First-principles data

Within ωB97M-V//r2SCAN+rVV10, the etch step *Y + *OH + HF(g) + H2O(g) → *Y-F + H2O(g) + H2O(g) (HF turning OH into H2O, with H2O as the proton's relay) on hydroxylated bixbyite Y2O3(111), with 3.1 bridging OH per nm² (1.94 nm² cell) (remark: not checked against measurements; a higher saddle may lie on the way; a lower path may exist) is found to have an overall barrier (largest rise from any state to a later one, desorption included) of 1.75 eV.
Within DFT (r2SCAN), a Zn atom (bonded to 4 O; 3.36 Å from the defect) at an O vacancy (charge 0; the missing O was bonded to 1 Ga and 3 Zn; nearest metals Zn at 1.5 Å, Zn at 1.6 Å, Zn at 1.6 Å, Ga at 2.6 Å and Zn at 3.2 Å) in gallium zinc oxide (amorphous, 1 Ga per 5 Zn) (remark: not checked against measurements; a learned potential made the glass; with the core hole its sign may differ) is found to have an initial-state Zn 1s binding-energy shift (relative to its element's mean in the defect-free film) of -0.20 eV and an initial-state Zn 1s binding-energy shift (relative to the same atom without the defect) of -0.18 eV.